Calculated properties

crystal; case; functional; remark; result
amorphous In-Ga-O with In:Ga = 1:2; "O atom (bonded to 1 In and 2 Ga; 2.37 Å from the defect) at interstitial H (charge +1; as a hydroxyl; nearest metals Ga at 2.5 Å, Ga at 2.7 Å, Ga at 2.7 Å, In at 2.7 Å and Ga at 3.3 Å)"; r²SCAN; "such values missed their lab check; a learned potential made the glass"; "NQCC C_Q for ¹⁷O 5.60 MHz; quadrupolar asymmetry parameter η_Q 0.75"
amorphous Ga-Zn-O with Ga:Zn = 5:1; "O atom (neighbours Ga at 1.87 Å (which has 4 O), Ga at 1.95 Å (5 O), Ga at 1.98 Å (4 O); 2.55 Å from the defect) at an O vacancy holding one H (charge -1; as H on metal; the missing O was bonded to 3 Ga; nearest metals Ga at 1.6 Å, Ga at 1.7 Å, Ga at 2.2 Å, Ga at 3.2 Å and Ga at 3.3 Å)"; r²SCAN; "such values missed their lab check; a learned potential made the glass; metals trap two of the electrons"; "NQCC C_Q for ¹⁷O 5.65 MHz; quadrupolar asymmetry parameter η_Q 0.71"
amorphous In-Ga oxide (In:Ga = 1:5); "O atom (bonded to 3 Ga; 3.19 Å from the defect) at an O vacancy (charge +2; the missing O was bonded to 3 Ga; nearest metals Ga at 1.6 Å, Ga at 2.0 Å, Ga at 2.1 Å, In at 2.9 Å and Ga at 3.6 Å)"; r²SCAN; "such values missed their lab check; a learned potential made the glass"; "NQCC C_Q for ¹⁷O 5.99 MHz; quadrupolar asymmetry parameter η_Q 0.42"
amorphous In-Ga-Zn oxide (In:Ga:Zn = 3:2:1); "O atom (bonded to 1 In, 1 Ga and 1 Zn; 3.57 Å from the defect) at interstitial H (charge +1; as a hydroxyl; nearest metals In at 2.5 Å, Zn at 2.5 Å, Zn at 2.8 Å, In at 2.9 Å and In at 3.0 Å)"; HSE06 on r2SCAN geometries; "such values missed their lab check; a learned potential made the glass"; NQCC C_Q for ¹⁷O 5.93 MHz
amorphous Ga-Zn oxide (Ga:Zn = 1:2); "O atom (bonded to 1 Ga and 3 Zn; 2.74 Å from the defect) at an O vacancy with one H 3.8 Å away (charge -1; as H on metal; the missing O was bonded to 2 Ga and 1 Zn; the metals nearest to the vacant site are Zn at 1.7 Å, Ga at 1.8 Å, Zn at 2.1 Å, Zn at 2.4 Å and Zn at 2.8 Å)"; r²SCAN; "such values missed their lab check; a learned potential made the glass; metals trap two of the electrons, and in HSE06 such forms are almost never as stable as charge +1; the sign means little, as η is near 1"; "NQCC C_Q for ¹⁷O 1.02 MHz; quadrupolar asymmetry parameter η_Q 0.90"
a-InGaZnO4 model prepared by cooling at 3 K/ps; "O atom (bonded to 2 In and 1 Zn; 1.56 Å from the defect) at an O vacancy holding two H (charge +2; as one H on metal and a hydroxyl; the missing O was bonded to 2 In and 2 Zn; nearest metals In at 2.1 Å, In at 2.1 Å, Zn at 2.2 Å, Zn at 2.5 Å and Ga at 3.4 Å)"; LAK on r2SCAN geometries; "such values missed their lab check; a learned potential made the glass"; NQCC C_Q for ¹⁷O 3.78 MHz
amorphous In-Zn oxide (In:Zn = 2:1); "O atom (bonded to 3 In; 2.82 Å from the defect) at an O vacancy holding two H (charge +2; as one H on metal and a hydroxyl; the missing O was bonded to 2 In and 2 Zn; nearest metals Zn at 2.2 Å, In at 2.2 Å, Zn at 2.3 Å, In at 2.6 Å and In at 2.9 Å)"; LAK on r2SCAN geometries; "such values missed their lab check; a learned potential made the glass; includes a lasting rearrangement of the glass"; NQCC C_Q for ¹⁷O 5.08 MHz
amorphous multicomponent oxide with In, Ga and Zn cations in a mole ratio of 3:1:1; "O atom (bonded to 3 In and 1 Zn; 3.72 Å from the defect) at interstitial H (charge +1; as a hydroxyl; nearest metals In at 2.4 Å, Zn at 2.6 Å, In at 2.6 Å, In at 2.9 Å and Ga at 3.0 Å)"; LAK on r2SCAN geometries; "such values missed their lab check; a learned potential made the glass"; NQCC C_Q for ¹⁷O -1.68 MHz